formula	symmetry	system	theory	remark	result
Ge₆C	C2/m, #12	Sb atom occupying a Ge lattice site (Sb_Ge) (site 5 of 6), site fraction 1/24	r²SCAN+SOC	doubtful: it includes the strain energy of another functional's geometry	energy of substitution 0.89 eV
CaLaPdAu	F-43m	(110) surface, 12.7 Å film	DFT-HSE06	-	E_vac − EF 2.66 eV